DFT results

## monoclinic Cl5HSi2 [P21/c], pressurized to 1.5 GPa
HSE06+D3(BJ) results
theoretical Eg: 5.89 eV

## BiSb3Se6 [C2/c]
GAM results
theoretical Eg: 0.00 eV

## hexagonal MnN3Sr3 [P63/m], (0001) in-plane biaxial strain of +1%
DFT-HSE06 results
theoretical Eg: 0.00 eV

## CrAu4 [I4/m], spins parallel
OFR2 results
theoretical Eg: 0.00 eV

## vacancy-ordered double perovskite Rb2PtCl6 [Fm-3m]
DFT (LDA) results
theoretical Eg: 1.68 eV

## cubic AgBiSr2 [Fm-3m]
HSE12s results
remark: doubtful: the gap is so narrow that the bands may be crossed or inverted
theoretical Eg: 0.05 eV

## trigonal AsGa3In3P5 [P3m1], +1% strain applied along the [1-100] axis
DFT-PBEsol results
theoretical Eg: 0.52 eV

## MgO3Si ilmenite
TASK results
theoretical Eg: 8.87 eV
experiment: MgO3Si (enstatite, Pbca): band gap = 8.8 eV (300 K, normal-incidence specular reflectance)